Q: What does HSE06 give for Sn substituting for Al in Nb4AlC2 [Cmcm] (1 in 4)?
A: The energy of substitution is 1.0 eV.

Task: estimate the r²SCAN result for a Cr-on-Mn substitution in rhombohedral Fe4Mn [R-3m] (1/7 substitution) (remark: doubtful).
Answer: energy of substitution -2.4 eV

Q: What does PET-MAD-S 1.6 (machine-learned potential) give for an Al-on-Cu substitution in orthorhombic distrontium cuprate (Sr2CuO3) [Immm] (1/5 substitution)?
A: The energy of substitution is -3.7 eV.

Q: What does vdW-DF3-opt2 give for a Zn-on-As substitution (9-fold site) in hexagonal As4CaPd6 [P-6m2] (1/12 substitution)?
A: The energy of substitution is -0.7 eV.

Task: estimate the AM05 result for a P-on-Se substitution (next to 1 Ga and 3 Ni) in tetragonal GaNi5Se8 [I-4m2] (1/16 substitution) (remark: doubtful: it includes the strain energy of another functional's geometry).
Answer: energy of substitution 0.2 eV

Q: What does r2SCAN-L give for a Ga-on-Al substitution in cubic AlCu3Te4 [P-43m] (1/4 substitution) (remark: doubtful: it includes the strain energy of another functional's geometry)?
A: The energy of substitution is 0.6 eV.

Q: What does SevenNet-0 (machine-learned potential) give for P substituting for Cd in Cu2CdSnTe4 [I-42m] (1 in 4)?
A: The energy of substitution is 1.7 eV.

Task: estimate the HSE06 result for an Ir-on-Co substitution (next to 8 Si) in tetragonal Co3MoSi5 [I-4m2] (1/12 substitution).
Answer: energy of substitution -0.9 eV

Q: What does r2SCAN+SOC give for a Pd-on-Pt substitution (next to 9 Cu and 3 Pt) in orthorhombic CuPt [Pmc21] (1/12 substitution) (remark: doubtful: it includes the strain energy of another functional's geometry)?
A: The energy of substitution is 0.1 eV.

Task: estimate the HSE06 result for a Pb-on-In substitution in orthorhombic Cu3In2Pd3 [Pmmm] (1/8 substitution).
Answer: energy of substitution 1.0 eV

Task: estimate the HSE06+D3(BJ) result for a Cl-on-Se substitution (site 5 of 7) in trigonal ordered Hf0.75Zr0.25Se1.75Te0.25 [P3m1] (1/21 substitution) (remark: doubtful: it includes the strain energy of another functional's geometry).
Answer: energy of substitution -0.1 eV

Q: What does PBEsol give for a Bi-on-Sn substitution (next to 3 Ge and 1 Sn) in triclinic Ge6SiSn5 [P1] (1/10 substitution)?
A: The energy of substitution is 0.7 eV.

Task: estimate the optPBE-vdW result for a Br-on-Se substitution (next to 2 Hf and 1 Te) in a sheet of HfSe4Te (1/24 substitution) (remark: doubtful: it includes the strain energy of another functional's geometry).
Answer: energy of substitution -0.2 eV

Task: estimate the PBEsol result for a Se-on-Sb substitution in rhombohedral Ca8Sb6Sr [R-3] (1/12 substitution).
Answer: energy of substitution -0.8 eV

Task: estimate the LDA result for an I-on-Te substitution in tetragonal BiBrCa4Te2 [I4/mmm] (1/10 substitution) (remark: doubtful).
Answer: energy of substitution 0.2 eV

Task: estimate the HSE06+D3(BJ) result for a Sb-on-Te substitution in triclinic tellurium tetraiodide (TeI4) [P-1] (1/6 substitution) (remark: doubtful: it includes the strain energy of another functional's geometry).
Answer: energy of substitution -0.1 eV

Q: What does BEEF-vdW give for a Br-on-Se substitution (next to 3 Hf) in trigonal Hf2S4Se2Zr [P3m1] (1/8 substitution) (remark: doubtful: it includes the strain energy of another functional's geometry)?
A: The energy of substitution is 0.0 eV.

Task: estimate the MS2 result for a Ge-on-As substitution (site 2 of 3) in orthorhombic ordered GaP0.125As0.625Sb0.25 [Pmm2] (1/10 substitution) (remark: doubtful: it includes the strain energy of another functional's geometry).
Answer: energy of substitution 1.2 eV

Task: estimate the PBEsol result for Ru substituting for Ta in Ba4Ta2O9 [P63/m] (1 in 4).
Answer: energy of substitution 7.2 eV

Q: What does HSE06 give for a Te-on-As substitution in tetragonal AsCsMg4P2 [P4/mmm] (1/4 substitution) (remark: doubtful: it includes the strain energy of another functional's geometry)?
A: The energy of substitution is 1.2 eV.

Task: estimate the MS2 result for a Pd-on-Nb substitution in D022 niobium trialuminide [I4/mmm] (1/9 substitution) (remark: doubtful: it includes the strain energy of another functional's geometry).
Answer: energy of substitution 0.7 eV

Q: What does rVV10 give for a Pb-on-Ge substitution in orthorhombic copper germanate [Pmma] (1/8 substitution) (remark: not the ground state)?
A: The energy of substitution is 3.1 eV.

Q: What does PBEsol give for an I-on-Te substitution in hexagonal AuRbTe [P63/mmc] (1/8 substitution)?
A: The energy of substitution is 0.4 eV.

Q: What does optB88-vdW give for a Cd-on-Mn substitution (4-fold site) in tetragonal CuMn5S8 [I-4m2] (1/10 substitution) (remark: doubtful: it includes the strain energy of another functional's geometry)?
A: The energy of substitution is 0.5 eV.

Q: What does PBEsol give for a Mo-on-Nb substitution in rhombohedral CCrNNb [R3m] (1/7 substitution)?
A: The energy of substitution is 1.3 eV.

Q: What does r²SCAN give for a Mg-on-Ni substitution in cubic trinickel silicide (Ni3Si) [Pm-3m] (1/24 substitution)?
A: The energy of substitution is 0.9 eV.

Task: estimate the HSE06 result for a Te-on-I substitution in cubic IORb3 [Pm-3m] (1/7 substitution) (remark: doubtful: it includes the strain energy of another functional's geometry).
Answer: energy of substitution 1.3 eV

Task: estimate the BEEF-vdW result for Cr substituting for Mo (next to 4 Mo and 4 Nb) in Nb2WMo4 [R3m] (1 in 16) (remark: doubtful: it includes the strain energy of another functional's geometry).
Answer: energy of substitution 0.5 eV

Q: What does PET-OMat-S (machine-learned potential) give for a W-on-Mo substitution in rhombohedral CrMn3Mo2 [R-3m] (1/8 substitution)?
A: The energy of substitution is -0.1 eV.

Q: What does MACE-MPA-0 (machine-learned potential) give for a Pd-on-Ti substitution in corundum-type titanium(III) oxide (1/16 substitution)?
A: The energy of substitution is 3.7 eV.

Q: What does r²SCAN give for a Bi-on-Ru substitution in tetragonal ordered Ba0.5Sr0.5RuO3 [I-42m] (1/6 substitution)?
A: The energy of substitution is 0.6 eV.

Task: estimate the r2SCAN+D3(BJ) result for a N-on-Se substitution (site 1 of 2) in trigonal Pt3S2Se2Te2 [P3m1] (1/8 substitution).
Answer: energy of substitution 3.5 eV